Computed values

compound; space group; method; remark; maximum zone-center phonon frequency (no LO-TO splitting) [cm-1]
PtNi3SiGe3; Pm; PET-OMat-S (machine-learned potential); without LO-TO splitting; 375
TaNbS4; P-6m2; rVV10; without LO-TO splitting; 380
In2SeS; P-6m2; vdW-DF-C09; without LO-TO splitting; 281
Cd5Zn5S2Se8; Cm; Stillinger-Weber (force field); without LO-TO splitting; 419